GGA-PBEsol run on ordered In0.875Ga0.125As0.5Sb0.5 (Pm), Ge on the As site (GeAs) (site 1 of 4), 1/8 substitution finished: computed E_gap (HOMO-LUMO) = 0.000 eV
mBJ run on Mg2BiPO6 (Cmcm), Ge substituting for P, 1 in 4 finished: computed E_gap (HOMO-LUMO) = 2.709 eV
r²SCAN run on InGa6As3Sb4 (Imm2), neutral Sb vacancy (VSb) (site 4 of 4), calculated in a cell of 28 atoms finished: computed E_gap (HOMO-LUMO) = 0.000 eV
GGA-PBEsol run on ordered Hg0.75Zn0.25Se0.5Te0.5 (R3m), neutral Zn vacancy (VZn), calculated in a cell of 32 atoms finished: computed E_gap (HOMO-LUMO) = 0.000 eV
GGA-PBEsol run on BSi2P (I-42d), As on the P site (AsP), 1/16 substitution finished: computed E_gap (HOMO-LUMO) = 0.192 eV
GGA-PBEsol run on alpha-cristobalite GeO2 (P4_12_12), neutral Ge vacancy (VGe), calculated in a cell of 24 atoms finished: computed E_gap (HOMO-LUMO) = 1.184 eV
GGA-PBEsol run on chalcopyrite AgGaS2 (I-42d), Pt substituting for Ag, 1 in 8 (remark: doubtful: the moment doesn't fit the electron count, so bands are partly filled on this k-mesh) finished: computed E_gap (HOMO-LUMO) = 0.000 eV
HSE run on Ge2Si9C (Cm), neutral Si vacancy (site 2 of 5), 48-atom cell finished: computed E_gap (HOMO-LUMO) = 0.000 eV